formula; symmetry; system; theory; remark; result
Ti2Ag3; I4/mmm; at 15 GPa; r²SCAN; -; atomic volume 15.5 Å³ per atom
Ag2CdGeS4; I-42m; -; RPA@r²SCAN; doubtful: it includes the strain energy of another functional's geometry; ΔH_f -0.48 eV/atom
Hf3Sc2In3; Immm; -; PBEsol; -; atomic volume 21.3 Å³ per atom
Ba2Ag4InSi3; P-4m2; -; PET-OMAD-S (machine-learned potential); -; "Hill shear modulus 28.05 GPa; VRH Young's modulus 73.76 GPa; elastic tensor component C11 101.8 GPa; elastic tensor component C12 34.61 GPa; elastic tensor component C13 58.74 GPa; elastic tensor component C33 92.07 GPa"
Zn2SeS; P-4m2; -; LAK; -; electron effective mass m* 0.18 mₑ
Ge6Si5C3; Cm; -; LAK; doubtful: the gap is so narrow that the bands may be crossed or inverted; calculated direct band gap 0.072 eV
CrPt2; I4/mmm; -; LDA; doubtful: it includes the strain energy of another functional's geometry; ΔH_f -0.25 eV/atom
In6GaSb7; R3; -; r²SCAN; -; "elastic tensor component C44 20.76 GPa; Poisson's ratio (Hill) 0.275; Vickers hardness (empirical model) 3.541 GPa; polycrystalline longitudinal elastic wave velocity v_l 3.678 km/s; speed of sound (shear waves, polycrystal) 2.049 km/s; elastic Debye temperature θ_D 209.2 K"
Cd2CrAl3O8; R-3m; -; PBEsol+SOC; -; net magnetic moment μ 0.21 μ_B/atom
Ag2SiS3; Cc; on the lattice of Ag2GeS3; r²SCAN; -; calculated bandgap 1.57 eV
Sc4BiTeSeS; P2/m; -; r²SCAN; -; density of states within about 0.2 eV of the Fermi energy 0.493 states/eV per atom
LiZrPdIn; P4/nmm; -; LDA; -; density of states within about 0.2 eV of the Fermi energy 0.392 states/eV per atom